Simulation summary

ordered Ga0.2Al0.8As0.4P0.6 [P1, no. 1] by PBE+D3(BJ) (remark: doubtful: it includes the strain energy of another functional's geometry) → E_f -0.5 eV/atom
MnZnCl4 [C2/m] by B3LYP → maximum spin magnetic moment on a single atom 4.471 μB
SrPtGe3 [I4mm, no. 107], (100) face, d_slab = 6.7 Å by PBEsol (remark: doubtful) → electronic DOS in a window of about ±0.2 eV centered on the Fermi energy 0.459 states/eV per atom
Ta2O5 [Cmmm], (010) surface, 19.5 Å film by HSE06@PBE → CBM depth below vacuum 4.0 eV [experiment: Ta2O5 (phase not stated): electron affinity = 3.3 eV]
ordered PbTi0.5Hf0.5O3 [Pmm2, no. 25], neutral interstitial O, 30-atom cell, chemical potentials of the pure elements by SCAN (remark: doubtful: it includes the strain energy of another functional's geometry) → E_f 1.2 eV
MnNiP [P-62m], C substituting for P (next to 6 Mn and 3 Ni), 1 in 9 by PET-OMat-S (machine-learned potential) → substitution energy E_sub 2.8 eV
fergusonite LaNbO4, (010) face, d_slab = 5.7 Å by PBE (remark: doubtful: it includes the strain energy of another functional's geometry) → γ_surf 0.9 J m-2
HfO2 [Pca21], neutral O vacancy (4-fold site), 24-atom cell, Hf-rich by r2SCAN (remark: doubtful: it includes the strain energy of another functional's geometry) → E_f 0.9 eV
W2MoGe2Si4 [Fmm2, no. 42], (100) face, d_slab = 9.2 Å by PBEsol → E_vac − EF 4.4 eV
In3Se2S [Cm, no. 8] by PBE+D3(BJ) → unit cell dimension a 20.62 Å, cell length b 3.975 Å, length of lattice vector c 8.520 Å, volumetric mass density 5.278 g/cm^3, avg. NN distance rNN 2.594 Å, β (conventional cell) 105.6 deg
CdBe4S3Se2 [Cm, no. 8], neutral vacancy on the Be sublattice (site 2 of 4), 30-atom cell, chemical potentials of the pure elements by MACE-MPA-0 (machine-learned potential) → E_f 3.4 eV
ScBi2SbTe6, sheet by r2SCAN+rVV10 (remark: doubtful) → CBM depth below vacuum 4.0 eV